DFT results

Within DFT (r2SCAN), Al3ZnY2 (space group #194) is found to have a field gradient Vzz (Y) of 1.03 ×10²¹ V/m², a field gradient's asymmetry (Y) of 0.00, a field gradient Vzz (Zn) of 2.52 ×10²¹ V/m², a field gradient's asymmetry (Zn) of 0.00, a quadrupole coupling size (Zn) of 7.43 MHz and a highest NQR line (Zn) of 2.23 MHz.